DFT results

Compound & Case & Functional & Remark & Length of the new O-H bond in the product [Å] \\
\hline
amorphous SiO2 with 4.1 F per nm² & etch step (*O)SiF3 + HF(g) + NH3(g) → *OH + NH3(g) + SiF4(g) (HF breaking the last Si-O back bond, with NH3 as the proton's relay; once the site has reacted with 1 HF), at the Si that starts bonded to F at 1.56, F at 1.57, F at 1.57 and O at 1.61 Å, whose 1.61 Å bond breaks, 1.45 nm² cell & r2SCAN+rVV10 & one patch of a glass that a learned potential made; one site of one small amorphous model; the surface is metastable, as it has a lower form & 0.96 \\